Simulation summary

1. thermal ALD of Rh on Rh(100) from Rh(acac)(cod), then O3, doses: 10 Pa for 2 s then 100 Pa for 10 s, with 5 s purges, acac: acetylacetonate, cod: 1,5-cyclooctadiene: a mean-field microkinetic model on rev-vdW-DF2 (worse than guessing on published processes) (remark: this model missed its lab check; the model has no sink for the precursor's carbon, so any that stays limits growth; saturation is unsure, as dense layers rebuild the surface; no growth of Rh, with solid RhO2 favoured; that may be false, as this functional puts deposition too far uphill) net Rh GPC at 100 °C 0.00 atoms/nm²